NH₃ on an initially clean (010) face of NiSi, orthorhombic Pnma cell, shortest axis b, coverage 0.89 per nm², intact / rev-vdW-DF2 (remark: the thin slab distorts; the surface is metastable, as it has a lower form) / shortest interfacial N-Si bond, adsorbate N to substrate Si: 1.97 Å
NH on unpassivated CoSi₂(111), Si-Co-Si trilayer-terminated, coverage 0.91 per nm², intact / RPBE (remark: a bond of the surface opens) / shortest interfacial N-Si bond, adsorbate N to substrate Si: 1.97 Å